Crystal & Symmetry & System & Theory & Remark & Vacuum work function [eV] \\
\hline
Ta4Nb & I4/m & (001) surface, 8.2 Å film & r2SCAN+SOC & - & 3.68 \\
intermetallic IrPd₂Sn₄ & R3̄m, #166 & (101̄1) surface plane, 10.8 Å film & vdW-DF2 & - & 4.56 \\
BaAl2Sn2 & P4/nmm & (100) surface, 5.1 Å film & rev-vdW-DF2 & - & 3.89 \\
yttrium manganese germanide YMn₂Ge₂ & I4/mmm, #139 & (100) surface plane, 7.8 Å film & BEEF-vdW & - & 4.38 \\
intermetallic Ta₆Ru₅Rh & - & (100)-cut slab, about 12 Å thick ({110} on the underlying tetragonal axes), with Co for the outermost Ru & DFT-r2SCAN & - & 4.21 \\
Ti3In3Al2 & P-62m & (10-10) surface, 6.4 Å film & HSE12s & - & 3.76 \\
intermetallic Ag₂Zn₈Ga & C2/m, #12 & (001) surface plane, 6.3 Å film & r2SCAN+rVV10 & doubtful: the k-mesh, or the interpolation on it, may be too coarse & 4.44 \\
intermetallic Pt₅PdCu₄ & P4/mmm, #123 & (110) surface plane, 5.8 Å film & DFT-PBEsol & - & 5.43 \\